Computed values

Mo3S5Se in No. 156 by optPBE-vdW -> reciprocal of the direction-averaged inverse hole effective mass 1.061 m₀